Calculated properties

At the RPBE//rev-vdW-DF2 level, the reaction Mo(C6H6)(CO)3(g) + 3/2 (CH3)2NNH2(g) → Mo(s) + C6H6(g) + 3/2 HN(CH3)2(g) + 3/2 CO2(g) + 3/2 HCN(g) (remark: this method missed its lab check, putting depositions too far uphill) shows a reaction energy without zero-point or thermal corrections of -1.02 eV, a Gibbs free energy of reaction at 200 °C and 1 bar partial pressure of each gas of -3.22 eV, a Gibbs free energy of reaction at 300 °C and 1 bar partial pressure of each gas of -3.65 eV and a Gibbs free energy of reaction at 400 °C and 1 bar partial pressure of each gas of -4.07 eV.